First-principles data

crystal, symmetry, theory, bulk modulus [GPa]
Zn₈RbCsSb₂Te₆O₃₂, "P2, no. 3", DFT-r2SCAN, 109